Computed values

Y6BiP2Te3 (space group P-1, No. 2), neutral hydrogen interstitial (H_i), 36-atom cell, from the pure elements / PET-OMat-S (machine-learned potential) / defect formation energy: 0.2 eV